PBE predicts that antimony on the selenium site in ordered MgS0.5Se0.5 (P-4m2) (1/8 substitution) has a net spin magnetisation per cell of 0.999 μB and a maximum local spin moment of 0.255 μB.
PBE predicts that a neutral hafnium-site vacancy in hafnium(IV) oxide (HfO2) (P4_2/nmc) (simulation box of 48 atoms) has a net spin magnetisation per cell of 4 μB and a maximum local spin moment of 0.515 μB.
PBEsol gives barium on the rubidium site in vacancy-ordered double perovskite rubidium chloroplatinate (1/8 substitution) (remark: doubtful) a net spin magnetisation per cell of 0.196 μB and a maximum local spin moment of 0.023 μB.
PBE+D3(BJ) predicts that iodine on the selenium site in Ga3 In1 S3 Se1 (P3m1) (1/4 substitution) (remark: doubtful: the moment doesn't fit the electron count, so bands are partly filled on this k-mesh) has a net spin magnetisation per cell of 0.556 μB and a maximum local spin moment of 0.046 μB.
r2SCAN predicts that a neutral fluorine-site vacancy in sellaite (magnesium difluoride) (simulation box of 24 atoms) has a net spin magnetisation per cell of 1 μB and a maximum local spin moment of 0.019 μB.
r2SCAN+rVV10 gives iron on the cobalt site in Co1 H2 O2 (C2/m) (1/10 substitution) a net spin magnetisation per cell of 1 μB and a maximum local spin moment of 3.523 μB.
SCAN predicts that nitrogen on the carbon site in 3C-carborundum (F-43m) (1/27 substitution) (remark: doubtful) has a net spin magnetisation per cell of 0.000 μB and a maximum local spin moment of 0.000 μB.
r2SCAN predicts that aluminum on the carbon site in carbon dioxide (CO2) (P3_121) (1/18 substitution) has a net spin magnetisation per cell of 1 μB and a maximum local spin moment of 0.093 μB.